AM05 predicts that Ni<sub>3</sub>Sn<sub>2</sub>Sb<sub>2</sub> [C2/m] has a mean density of states in a window of roughly ±0.2 eV centred on E<sub>F</sub> of 0.433 states/eV per atom.

revPBE predicts that Ag6AlBi [Pmm2] (+0.75% uniaxial strain along [010]) has a mean density of states in a window of roughly ±0.2 eV centred on E<sub>F</sub> of 0.284 states/eV per atom.

r²SCAN predicts that ordered Mg<sub>0.5</sub>Zn<sub>0.5</sub>SnO<sub>2</sub> [Pmmm] (in the unit cell of MgCd<sub>2</sub>ZnO<sub>4</sub>) has a mean density of states in a window of roughly ±0.2 eV centred on E<sub>F</sub> of 0.262 states/eV per atom.

GGA-PBEsol predicts that Mn2SSe [P-6m2] (at 4 GPa) has a mean density of states in a window of roughly ±0.2 eV centred on E<sub>F</sub> of 0.691 states/eV per atom, an average band velocity magnitude at E<sub>F</sub> of 3.130 10⁵ m/s, a spin polarization around the Fermi energy of -23.91 % and a largest single-site spin moment (m<sub>max</sub>) of 2.019 μ_B.

MS2 predicts that GaAl<sub>2</sub> [I4/mmm] (at a pressure of 2.5 GPa) has a mean density of states in a window of roughly ±0.2 eV centred on E<sub>F</sub> of 0.382 states/eV per atom.

PBE+D3(BJ) gives MoVS<sub>4</sub> [P-6m2] a mean density of states in a window of roughly ±0.2 eV centred on E<sub>F</sub> of 0.317 states/eV per atom, a spin polarization around the Fermi energy of -35.63 % and a largest single-site spin moment (m<sub>max</sub>) of 0.677 μ_B.

optB88-vdW gives Ta<sub>2</sub>VC<sub>3</sub> [P-3m1] (uniaxially strained by -2.4% along [0001], zero transverse strain) a mean density of states in a window of roughly ±0.2 eV centred on E<sub>F</sub> of 0.406 states/eV per atom.

GGA-PBE predicts that FeSe [Fm-3m] (remark: not the ground state) has a mean density of states in a window of roughly ±0.2 eV centred on E<sub>F</sub> of 1.925 states/eV per atom, a spin polarization around the Fermi energy of -74.98 %, an isotropic shear modulus μ (Hill approximation) of 39.71 GPa, a Hill-averaged Young's modulus of 99.02 GPa, a largest single-site spin moment (m<sub>max</sub>) of 3.009 μ_B and an energy relative to the P63/mmc phase of 182.1 meV/atom.

GGA-PBE predicts that NiAs-type MoN has a mean density of states in a window of roughly ±0.2 eV centred on E<sub>F</sub> of 0.476 states/eV per atom and an average band velocity magnitude at E<sub>F</sub> of 6.841 10⁵ m/s.

Experimentally, Fe (Im-3m) has an ordered moment of 2.18 μB (for Fe, net of 3d and 4s parts, neutron diffraction). WC predicts that bcc Fe has a mean density of states in a window of roughly ±0.2 eV centred on E<sub>F</sub> of 0.978 states/eV per atom, an average band velocity magnitude at E<sub>F</sub> of 3.993 10⁵ m/s, a spin polarization around the Fermi energy of 46.06 % and a largest single-site spin moment (m<sub>max</sub>) of 2.179 μ_B.

GGA-PBE predicts that WIrAl<sub>3</sub> [I4mm] has a mean density of states in a window of roughly ±0.2 eV centred on E<sub>F</sub> of 0.705 states/eV per atom.

r²SCAN predicts that rhombohedral Sb [R-3m] (+2% [11-20] uniaxial strain) (remark: doubtful: the average over energy may be far from the value at the Fermi level itself, and can even change the other way) has a mean density of states in a window of roughly ±0.2 eV centred on E<sub>F</sub> of 0.056 states/eV per atom.